Simulation summary

Formula & Case & Method & Remark & C_Q (e²qQ/h) of ¹⁷O [MHz] \\
\hline
amorphous InGaZnO4 (cooled at 270 K/ps) & O atom (bonded to 1 In and 3 Zn; 3.31 Å from the defect) at an O vacancy holding two H (charge +2; as one H on metal and a hydroxyl; the missing O was bonded to 1 In, 1 Ga and 2 Zn; nearest metals Ga at 1.8 Å, In at 2.1 Å, Zn at 2.4 Å, Zn at 2.5 Å and In at 3.5 Å) & HSE06 on r2SCAN geometries & such values missed their lab check; a learned potential made the glass & 2.78 \\